DFT-r2SCAN predicts that monoclinic SrMg$_{11}$Cu intermetallic (space group C2/m, No. 12) has a ρλ figure of merit along the worst transport axis of 16.7 ×10⁻¹⁶ Ω m².
DFT-r2SCAN gives tetragonal Sc$_8$Rh intermetallic (space group I4/mmm, No. 139) a ρλ figure of merit along the worst transport axis of 28.1 ×10⁻¹⁶ Ω m² and a charge-current spin polarization P$_j$ of -17 %.
DFT-r2SCAN gives orthorhombic Ti$_2$IrPt$_5$ intermetallic (space group Pbam, No. 55) a ρλ figure of merit along the worst transport axis of 24.4 ×10⁻¹⁶ Ω m².
DFT-r2SCAN gives orthorhombic ScMgZn$_{10}$ intermetallic (space group Pmmm, No. 47) a ρλ figure of merit along the worst transport axis of 20.1 ×10⁻¹⁶ Ω m².
DFT-r2SCAN gives orthorhombic AgGa$_3$ intermetallic (space group Pmm2, No. 25) a ρλ figure of merit along the worst transport axis of 16.8 ×10⁻¹⁶ Ω m².
DFT-r2SCAN gives Ti3Fe2Cu (space group P4/mmm) a ρλ figure of merit along the worst transport axis of 11.5 ×10⁻¹⁶ Ω m² and a charge-current spin polarization P$_j$ of 54 %.
DFT-r2SCAN predicts that tetragonal AuGe$_5$Se$_4$ (space group I4/mmm, No. 139) has a ρλ figure of merit along the worst transport axis of 27.5 ×10⁻¹⁶ Ω m².
DFT-r2SCAN gives orthorhombic Sr$_2$In$_3$ intermetallic (space group Fdd2, No. 43) a ρλ figure of merit along the worst transport axis of 38.1 ×10⁻¹⁶ Ω m².
DFT-r2SCAN predicts that orthorhombic ScZr$_2$Cu$_3$ intermetallic (space group Cmmm, No. 65) has a ρλ figure of merit along the worst transport axis of 17.4 ×10⁻¹⁶ Ω m² and a charge-current spin polarization P$_j$ of -31 %.
DFT-r2SCAN gives tetragonal ScInSn$_2$ intermetallic (space group P4/mmm, No. 123) a ρλ figure of merit along the worst transport axis of 11.6 ×10⁻¹⁶ Ω m².
DFT-r2SCAN gives La2CuAl (space group P21/m) a ρλ figure of merit along the worst transport axis of 38.3 ×10⁻¹⁶ Ω m².
DFT-r2SCAN gives orthorhombic Sc$_4$InSe$_6$ (scandium indium selenide) (space group Cmcm, No. 63) a ρλ figure of merit along the worst transport axis of 346 ×10⁻¹⁶ Ω m².